First-principles data

Compound  Space group  System  Method  Remark  Result
Ni<sub>4</sub>Pt<sub>2</sub>Mn  P-1  -  hybrid DFT (HSE06)  -  calculated energy gap 0.00 eV
MgCu2SnTe4  I-42m  Nb substituting for Sn, 1 in 4  hybrid DFT (HSE06)  -  calculated largest gap near E<sub>F</sub> 0.797 eV; calculated ε(lowest unoccupied) − ε(highest occupied) 0.797 eV; total magnetic moment per cell 1 Bohr magnetons; maximum site-projected spin moment 0.850 Bohr magnetons
Hg<sub>3</sub>Cd<sub>3</sub>S<sub>4</sub>Te<sub>2</sub>  P3m1  As<sub>Te</sub> center (site 1 of 2), 1/6 substitution  DFT (PBEsol)  doubtful  total magnetic moment per cell 0.106 Bohr magnetons; maximum site-projected spin moment 0.021 Bohr magnetons
TaNb2Mo5  I4/mmm  neutral Mo vacancy (next to 2 Mo, 4 Nb and 2 Ta), 32-atom cell  hybrid DFT (HSE06)  -  DOS within ~0.4 eV of E<sub>F</sub> 0.567 states/eV per atom
wurtzite CdS  -  Mo<sub>Cd</sub> center, 1/18 substitution  DFT (PBEsol)  doubtful: the moment doesn't fit the electron count, so bands are partly filled on this k-mesh  total magnetic moment per cell 1 Bohr magnetons; maximum site-projected spin moment 0.520 Bohr magnetons
PtIrLaSi<sub>2</sub>  P4/nmm  (100) face, 4.2 Å thick layer  vdW-DF-cx  doubtful: it includes the strain energy of another functional's geometry  E<sub>surf</sub> 1.93 J/m2
Ca2Pd3AgAs4  P-4m2  neutral Ag interstitial, 40-atom cell  DFT (r2SCAN)  -  DOS within ~0.4 eV of E<sub>F</sub> 0.335 states/eV per atom
Ni<sub>2</sub>SrF<sub>6</sub>  P-31m  (11-20) face, 10.4 Å thick layer  optPBE-vdW  doubtful: it includes the strain energy of another functional's geometry  E<sub>surf</sub> 0.75 J/m2
FrZnAs  P-6m2  Ag substituting for Zn, 1 in 12  DFT (PBEsol)  -  ΔE<sub>sub</sub> 0.82 eV
Ag<sub>2</sub>SiSeTe<sub>2</sub>  Cmc2<sub>1</sub>  (010) face, 7.4 Å thick layer  HISS  doubtful: it includes the strain energy of another functional's geometry  E<sub>surf</sub> 0.17 J/m2
AlScO<sub>3</sub> perovskite  -  Co<sub>Sc</sub> center, 1/8 substitution  hybrid DFT (HSE06)  doubtful  calculated largest gap near E<sub>F</sub> 2.780 eV
NiCo<sub>5</sub>Fe<sub>6</sub>  -  (10-10)-oriented film, ~10 Å thick ({211} of the parent cubic lattice)  hybrid DFT (HSE06)  -  work function 4.03 eV